[HSE] Ag2GeF6 (P321): magnetic moment = 0.00 μB per atom
[r²SCAN] Ba4O10Sn3 (Cmce): V/N = 16.4 A^3/atom
[r²SCAN] CMn2(21-31) (P-31m): work function = 3.97 eV
[BEEF-vdW] Gd2O3 (P21/m): magnetic moment = 0.00 μB per atom